Simulation summary

r2SCAN gives C substituting for Sn (site 1 of 2) in Si2GeSn [R3m] (1 in 8) a substitution energy of 1.7 eV. HSE06 gives the Sn(Si) defect (next to 3 Pd, 1 Si and 5 Ti) in PdTi₂Si₂ [C2/m] (1 of 12 replaced) a substitution energy of 2.1 eV. PET-MAD-S 1.6 (machine-learned potential) gives the Nb(Zr) defect in Al₃Zr₂Hf₂ [P6/mmm] (1 of 12 replaced) a substitution energy of 0.7 eV. PET-OMat-S (machine-learned potential) predicts that Cr substituting for Ru in Ru2Al3 [I4/mmm] (1 in 10) has a substitution energy of 1.4 eV. r²SCAN+D3(BJ) gives Se substituting for I (site 3 of 3) in LuSbI6 [C2] (1 in 24) a substitution energy of 1.7 eV. HSE06+D3(BJ) predicts that the Cl(Se) defect (site 3 of 5) in Pt₂Hf₂Se₅Te₃ [Pm] (1 of 10 replaced) (remark: doubtful: it includes the strain energy of another functional's geometry) has a substitution energy of -0.4 eV. WC predicts that P substituting for Te (site 2 of 2) in Zn5STe4 [Cm] (1 in 12) (remark: doubtful: it includes the strain energy of another functional's geometry) has a substitution energy of 0.8 eV. optB88-vdW gives the Hf(La) defect in NiRu₃La₂ [R3̄m] (1 of 8 replaced) (remark: doubtful: it includes the strain energy of another functional's geometry) a substitution energy of 0.0 eV. MACE-MPA-0 (machine-learned potential) gives the Pt(Ni) defect (site 2 of 3) in Ni₇W [P6̄m2] (1 of 21 replaced) a substitution energy of -0.2 eV. SevenNet-l3i5+D3(BJ) (machine-learned potential) predicts that the Sb(Te) defect in Ga₂CuAgSe₂Te₂ [C2] (1 of 10 replaced) has a substitution energy of 0.6 eV. PBEsol gives Ge substituting for Al in Ga2AlAsSe3 [Cm] (1 in 6) (remark: doubtful) a substitution energy of 2.0 eV. MACE-MPA-0 (machine-learned potential) gives the Pb(Al) defect in Al₂CuRh [Fm3̄m] (1 of 16 replaced) a substitution energy of 2.9 eV. PBEsol predicts that Al substituting for Ga in CaScGa [P4/nmm] (1 in 8) has a substitution energy of 0.8 eV. PBEsol predicts that the As(P) defect (next to 6 Hf and 3 Os) in OsHfP [P31m] (1 of 9 replaced) has a substitution energy of 1.0 eV. PBEsol predicts that the Se(As) defect (next to 4 Ga) in GaInAsSb [P4̄m2] (1 of 8 replaced) (remark: doubtful) has a substitution energy of -0.2 eV. r2SCAN gives the Li(Zn) defect (next to 6 La and 3 Mg) in ZnLaMg [P31m] (1 of 9 replaced) a substitution energy of 0.9 eV.